First-principles data

We ran r2SCAN+rVV10 on the reaction Si-N + HF → Si-F + H-N of one molecule with one Si-N bond in amorphous SiOCN network in which 11% of the atoms are hydrogen (simulation cell Si40O40N18C10H14) (at one 1.72 Å bond picked as typical, with the attacked Si bonded to 2 O and 2 N, and the leaving N to 3 Si at angles of 122° and 127° to the bond, in the product) (remark: the glass is a bond-switching model; the attacked bond doesn't fully break) and found that its distance from the attacked Si to the leaving N is 1.91 Å, its distance from the attacked Si to the molecule's F is 1.72 Å, its distance from the molecule's F to the transferred H is 1.93 Å and its distance from the leaving N to the transferred H is 1.04 Å.

We ran r2SCAN+rVV10 on the reaction Si-N + H2 → Si-H + H-N of one molecule with one Si-N bond in non-crystalline Si3N4 (at one 1.66 Å bond picked for a low transition state and for a low product, with the attacked Si bonded to 4 N, and the leaving N to 2 Si at an angle of 113° to the bond, with the molecule beside it, before it reacts) (remark: a learned potential made the glass) and found that its distance from the attacked Si to the leaving N is 1.68 Å, its distance from the attacked Si to the molecule's attacking H is 2.01 Å, its distance from the molecule's attacking H to the transferred H is 0.76 Å and its distance from the leaving N to the transferred H is 1.79 Å.

We ran r2SCAN+rVV10 on the reaction Si-N + H2O → Si-OH + H-N of one molecule with one Si-N bond in amorphous SiBCN network in which 8% of the atoms are hydrogen (simulation cell Si28B24N54C8H10) (at one 1.81 Å bond picked for a low product, with the attacked Si bonded to 4 N, and the leaving N to 2 B and 1 Si at angles of 98° and 110° to the bond, in the product) (remark: the glass is a bond-switching model; the molecule splits at another bond first) and found that its distance from the attacked Si to the leaving N is 3.72 Å, its distance from the attacked Si to the molecule's O is 1.65 Å, its distance from the molecule's O to the transferred H is 5.62 Å and its distance from the leaving N to the transferred H is 1.02 Å.

When the reaction Si-N + H2 → Si-H + H-N of one molecule with one Si-N bond in hydrogenated amorphous silicon carbonitride (a-SiCN:H, 39 at.% H, Si36N22C28H54 cell) (at one 1.77 Å bond picked for a low product, with the attacked Si bonded to 1 H, 1 N and 2 C, and the leaving N to 1 H and 2 Si at angles of 114° and 121° to the bond, with the molecule beside it, before it reacts) is calculated with r2SCAN+rVV10 (remark: the glass is a bond-switching model), the distance from the attacked Si to the leaving N is 1.77 Å, the distance from the attacked Si to the molecule's attacking H is 4.20 Å, the distance from the molecule's attacking H to the transferred H is 0.75 Å and the distance from the leaving N to the transferred H is 4.18 Å.

We ran r2SCAN+rVV10 on the reaction Si-N + H2O → Si-OH + H-N of one molecule with one Si-N bond in hydrogenated amorphous silicon carbonitride (a-SiCN:H, 21 at.% H, Si46N32C26H28 cell) (at one 1.79 Å bond picked as typical, with the attacked Si bonded to 3 N and 1 C, and the leaving N to 3 Si at angles of 116° and 120° to the bond, with the molecule beside it, before it reacts) (remark: the glass is a bond-switching model) and found that its distance from the attacked Si to the leaving N is 1.79 Å, its distance from the attacked Si to the molecule's O is 3.70 Å, its distance from the molecule's O to the transferred H is 0.99 Å and its distance from the leaving N to the transferred H is 4.06 Å.

When the reaction Si-N + H2O → Si-OH + H-N of one molecule with one Si-N bond in non-crystalline Hf2Si2O5N2 (at one 1.78 Å bond picked for a low transition state and for a low product, with the attacked Si bonded to 3 O and 1 N, and the leaving N to 3 Si at angles of 116° and 120° to the bond, with the molecule beside it, before it reacts) is calculated with r2SCAN+rVV10 (remark: a learned potential made the glass), the distance from the attacked Si to the leaving N is 1.91 Å, the distance from the attacked Si to the molecule's O is 1.84 Å, the distance from the molecule's O to the transferred H is 0.98 Å and the distance from the leaving N to the transferred H is 2.11 Å.

When the reaction Si-N + H2 → Si-H + H-N of one molecule with one Si-N bond in non-crystalline Si2N2O (molecular precursor state for attack at Si bonded to 4 N, leaving N bonded to 3 Si at 120° and 132° to the target bond, a single 1.77 Å bond selected for low TS energy) is calculated with r2SCAN+rVV10 (remark: a learned potential made the glass), the distance from the attacked Si to the leaving N is 1.78 Å, the distance from the attacked Si to the molecule's attacking H is 4.00 Å, the distance from the molecule's attacking H to the transferred H is 0.74 Å and the distance from the leaving N to the transferred H is 2.53 Å.

When the reaction Si-N + NH3 → Si-NH2 + H-N of one molecule with one Si-N bond in Si44N62H26 model of a-SiN:H with 20% hydrogen content (at the product geometry, for one 1.75 Å bond chosen as representative, which had 4 N around the attacked Si and 3 Si around the leaving N, at 116° and 125° to the bond) is calculated with r2SCAN+rVV10 (remark: the glass is a bond-switching model; the attacked bond doesn't fully break), the distance from the attacked Si to the leaving N is 1.95 Å, the distance from the attacked Si to the molecule's N is 1.86 Å, the distance from the molecule's N to the transferred H is 2.65 Å and the distance from the leaving N to the transferred H is 1.03 Å.